First-principles data

ωB97X-D3(BJ) run on the gas-phase oxidative addition Ru(CH3)Cp(CO) + NH3 → RuH(CH3)(NH2)Cp(CO) finished: Ru Hirshfeld charge (first reactant) = 0.32 e, separation between the N and H atoms of the second reactant's reacting bond = 1.01 angstrom, Mayer's bond order for the reacting nitrogen-hydrogen bond in the second-listed reactant = 1.00, q(N) (Hirshfeld, second reactant) = -0.33 e
ωB97X-D3(BJ) run on gas-phase oxidative addition Ru(dmbd)(CO)2 + H2 → RuH2(dmbd)(CO)2, dmbd: 2,3-dimethylbutadiene finished: Ru Hirshfeld charge (first reactant) = 0.30 e, H-H bond length (reacting bond, second reactant) = 0.76 angstrom, Mayer bond index of the reacting H–H bond of the second reactant = 1.00
ωB97X-D3(BJ) run on gas-phase reaction Ru(C2H5)Cp(CO) + B(OH)(OSiH3)2 → RuH(OB(OSiH3)2)(C2H5)Cp(CO), second reactant: a molecular model of boron's hydroxyl; surface modeled: silica finished: Ru Hirshfeld charge (first reactant) = 0.29 e, separation between the H and O atoms of the second reactant's reacting bond = 0.96 angstrom, Mayer's bond order for the reacting hydrogen-oxygen bond in the second-listed reactant = 0.91
ωB97X-D3(BJ) run on the gas-phase reaction RuO4 + Si(OH)(CH3)(OSiH3)2 → RuO3(OSi(CH3)(OSiH3)2)(OH), second reactant: a molecular model of a silanol beside a methyl; surface modeled: a low-k organosilicate finished: Ru Hirshfeld charge (first reactant) = 1.07 e, separation between the H and O atoms of the second reactant's reacting bond = 0.96 angstrom, Mayer's bond order for the reacting hydrogen-oxygen bond in the second-listed reactant = 0.93
ωB97X-D3(BJ) run on the gas-phase reaction Ru(C2H5)Cp(CO) + HOSiH2OSiH2OH → RuH(OSiH2OSiH2OH)(C2H5)Cp(CO), second reactant: a molecular model of a pair of neighbouring silanols; surface modeled: silica finished: Ru Hirshfeld charge (first reactant) = 0.29 e, separation between the H and O atoms of the second reactant's reacting bond = 0.97 angstrom, Mayer's bond order for the reacting hydrogen-oxygen bond in the second-listed reactant = 0.93
ωB97X-D3(BJ) run on gas-phase reaction RuO4 + Si(NH2)(OSiH3)3 → RuO3(OSi(OSiH3)3)(NH2), second reactant: a molecular model of an amino group on oxide; surface modeled: silicon oxynitride finished: Ru Hirshfeld charge (first reactant) = 1.07 e, separation between the Si and N atoms of the second reactant's reacting bond = 1.70 angstrom, Mayer's bond order for the reacting silicon-nitrogen bond in the second-listed reactant = 1.31, Hirshfeld charge q(Si) at the reaction centre of the second reactant = 0.58 e